Computed values

Zr_{Hf} in C3HfTa2 (space group No. 139) (20% Zr) was studied in PBEsol, where its DOS within ~0.4 eV of E_F equals 0.291 states/eV per atom.
Within PBEsol, the (100) face of white tin (tin) (11.7 Å film) is found to have a calculated energy gap of 0.00 eV. In the lab, bulk Sn (I41/amd) shows a band gap of 0 eV (a metal, no gap).
Within PBEsol, the rock salt scandium nitride(001) surface (11.3 Å film) is found to have a DOS within ~0.2 eV of E_F of 0.015 states/eV per atom.
The (11-20) surface of Si2GeSn (space group R3m) (4.1 Å film, hydrogen-capped) was studied in r2SCAN, where its electron affinity χ equals 2.92 eV.
Within PET-OMat-S+D3(BJ) (machine-learned potential), neutral V_{N} (next to 2 Al and 4 Sc) in ordered Sc0.5Al0.5N (space group No. 123) (32-atom cell, from the pure elements) is found to have a ΔE_f of 3.87 eV.
GeMg2N4Si (space group No. 4) was studied in r2SCAN+D3(BJ)-ATM, where its average electron effective mass equals 0.32 m₀.
Within r2SCAN+D3(BJ)-ATM, a nanosheet of rhombohedral molybdenum disulfide (1 layer) is found to have an average electron effective mass of 0.43 m₀.
La_{Th} in B2Os2Th (space group No. 70) (1 in 6) was studied in PBEsol, where its DOS within ~0.4 eV of E_F equals 0.335 states/eV per atom.